DFT results

With r²SCAN with HSE06 band edges, we obtain for the Ag vacancy (V(Ag)) in AgHg2BS4 [Pmn21] (remark: further charges may be stable) a transition level (+1/+3) above Ev of 0.25 eV, a transition level (+1/+3) below Ec of 1.39 eV, a transition level (−1/+1) above Ev of 0.36 eV and a transition level (−1/+1) below Ec of 1.28 eV.
With r²SCAN with HSE06 band edges, we obtain for a H interstitial (H(i)) in α-BaSn(PO4)2 (under the most favorable growth conditions for the defect) a formation energy with the Fermi level at midgap of 0.83 eV.
With DFT (r2SCAN), we obtain for the (11-22) surface of SrSnTeO6 [P312] (ending in O over O) a γ_surf of 1.07 J/m².
With r²SCAN+rVV10, we obtain for Ag2HgGeTe2S2(1 0 0) surface [C2] (outermost layer Ag, subsurface Te, from the bulk band edges) an ionization energy of 4.98 eV.
With DFT (r2SCAN), we obtain for Y6NiIn2(10-10) surface [P-62m] (outermost layer Y, subsurface In) a γ_surf of 1.10 J/m².
Calculations on a substitutional Ge impurity at the In site adjacent to a substitutional Mo impurity at the In site (Ge(In)–Mo(In)) in bixbyite In2O3 [Ia-3] with hybrid DFT (HSE06) (remark: shallow levels aren't counted) yield a maximum stable defect charge q of 4 e and a lowest stable charge state of 3 e.
With DFT (r2SCAN), we obtain for BaGa2O4(0 1 0) surface [Cmc21] (outermost layer O, subsurface 2 Ga and, on the other side, outermost layer Ba, subsurface BaO2) a surface energy averaged over both terminations of 1.19 J/m², a height of occupied surface states above the valence-band maximum (VBM) of 0.51 eV, a bulk CBM minus lowest unoccupied surface-state energy of 0.29 eV and a directionally averaged mean tensile surface stress f of -0.1 N/m.
Calculations on N(i) diffusion in α-quartz GeO2 [P3121] (3+ charge state) with hybrid DFT (HSE06) yield a ΔEm ([0 0 1] direction) of 0.97 eV.
Calculations on TlSn2Br5(0 0 1) surface [I4/mcm] (outermost layer half a layer of Sn2Br, subsurface 2 Br, from the bulk band edges) with hybrid DFT (HSE06) yield an ionization energy of 6.12 eV.
Calculations on SrLaGaS4(0 1 0) surface [P21/m] (outermost layer S, subsurface SrLaGaS2) with r²SCAN+rVV10 yield a γ_surf of 0.53 J/m².
With r²SCAN+rVV10 with HSE06 band edges, we obtain for a Mo self-interstitial (Mo(i)) in Cu2MoSe4 [P-42m] (under the most favorable growth conditions for the defect) an E_f(q = +3, EF = E_VBM) of 3.29 eV, an E_f(q = +2, EF = E_VBM) of 3.05 eV, an E_f(q = +1, EF = E_VBM) of 3.22 eV, an E_f(q = 0, EF = E_VBM) of 4.04 eV, an E_f(q = -1, EF = E_VBM) of 5.61 eV and an E_f(q = -2, EF = E_VBM) of 7.43 eV.
With DFT (r2SCAN), we obtain for LuAuSi(0001) surface [P-6m2] (outermost layer Lu, subsurface Au and, on the other side, outermost layer Au, subsurface Si) a surface energy averaged over both terminations of 1.42 J/m² and a directionally averaged mean tensile surface stress f of -0.4 N/m.